Simulation summary

formula & space group & method & atomic volume [Å³ per atom] \\
\hline
orthorhombic Cu₂NbRh₂W & #44 & PET-OMat-S (machine-learned potential) & 14.3 \\